MgAgAl₄ (space group No. 12) by LDA => average DOS within approximately ±0.2 eV of the Fermi level 0.368 states/eV per atom
LiIO3 (space group P63), -0.8% biaxial strain in the (0001) plane by PET-OMAD-S+D3(BJ) (machine-learned potential) (remark: without LO-TO splitting) => highest optical phonon frequency at Γ 730 1/cm [experiment: unstrained LiIO3 (P63): highest zone-centre phonon = 848 cm⁻¹ (single crystal, E1 polar mode, Raman)]
ScMoN₃ (space group No. 26) by r²SCAN => ΔE_f -0.95 eV/atom
TiSi (space group No. 123) by LDA (remark: doubtful) => average DOS within approximately ±0.2 eV of the Fermi level 0.512 states/eV per atom
Fe₂PtPd (space group No. 123), ε_biax = +1.6% in the (001) plane by PBEsol (remark: without LO-TO splitting) => highest optical phonon frequency at Γ 245 1/cm
IrCo₇ (space group No. 225), fixed IrRh₇ cell by PBEsol+DMFT => long-time d-shell moment in the paramagnet (maximum over sites) 1.839 μB, largest instantaneous d-electron local moment 1.966 μB
Ti2Co (space group I4/mmm), at 8 GPa by HISS => average DOS within approximately ±0.2 eV of the Fermi level 0.465 states/eV per atom, spin polarization ratio near the Fermi energy 21.16 %, max. atomic spin moment m_s 1.638 μB
RhPdZn₂ (space group No. 123) by HSE06 (remark: doubtful) => mean magnitude of the group velocity on the Fermi surface 8.423 10⁵ m/s